formula & space group & case & method & remark & specific surface energy [J m-2] \\
\hline
YRh3 & P63/mmc & (20-23) surface & r2SCAN+rVV10 & - & 2.3 \\
orthorhombic CaIr2B2 & Fddd, #70 & (111)-oriented surface & DFT-r2SCAN & - & 1.6 \\
orthorhombic La2Al4O9 & Pbam, #55 & (111)-oriented surface & DFT-r2SCAN & - & 1.1 \\
orthorhombic KSr4(BO3)3 & Ama2, #40 & (010)-oriented surface & DFT-r2SCAN & - & 0.8 \\
rhombohedral Zn2InSbO6 & R3, #146 & (0001)-oriented surface & DFT-r2SCAN & may be polar & 1.4 \\
hexagonal Ca5Bi3O & P6_3/mcm, #193 & (0001)-oriented surface & DFT-r2SCAN & - & 0.5 \\
tetragonal Ni5SiB & P4/mmm, #123 & (001)-oriented surface & DFT-r2SCAN & - & 2.4 \\
orthorhombic cesium strontium bromide (CsSrBr3) & Pnma, #62 & (101)-oriented surface & r2SCAN+rVV10 & - & 0.3 \\
Zn3Al2Te6 & R3 & (10-10) surface & DFT-r2SCAN & may be polar & 0.4 \\
Ta4MoFe & P4/mmm & (116) surface & DFT-r2SCAN & - & 3.0 \\
tetragonal MgPd & P4/mmm, #123 & (112)-oriented surface & DFT-r2SCAN & - & 1.4 \\
monoclinic C4P2F12 & P2_1/c, #14 & (10-2)-oriented surface & r2SCAN+rVV10 & - & 0.1 \\
GdO & Fm-3m & (331) surface & DFT-r2SCAN & - & 1.0 \\
triclinic Hf3SnO8 & P-1, #2 & (1-12)-oriented surface & DFT-r2SCAN & - & 1.4 \\
monoclinic La2SbN & P2_1/m, #11 & (001)-oriented surface & DFT-r2SCAN & - & 0.4 \\
orthorhombic YAlGeO5 & Pbam, #55 & (121)-oriented surface & DFT-r2SCAN & - & 1.6 \\
orthorhombic lanthanum monogermanide (LaGe) & Cmcm, #63 & (021)-oriented surface & DFT-r2SCAN & - & 0.8 \\
monoclinic TlSbP2S6 & P2_1, #4 & (100)-oriented surface & r2SCAN+rVV10 & - & 0.3 \\
tetragonal silver thioarsenate (Ag3AsS4) & I-42m, #121 & (001)-oriented surface & DFT-r2SCAN & - & 0.3 \\
orthorhombic BaCaSn & Pnma, #62 & (112)-oriented surface & DFT-r2SCAN & - & 0.7 \\
orthorhombic RhSnS & Pbca, #61 & (001)-oriented surface & DFT-r2SCAN & - & 1.0 \\
tetragonal Li2Sr2Nb3O10 & I4/mmm, #139 & (100)-oriented surface & DFT-r2SCAN & - & 1.0 \\
tetragonal Zr4CoAg & P4/mmm, #123 & (103)-oriented surface & DFT-r2SCAN & - & 1.7 \\
ilmenite sodium niobate & - & (0001)-oriented surface & r2SCAN+rVV10 & - & 0.6 \\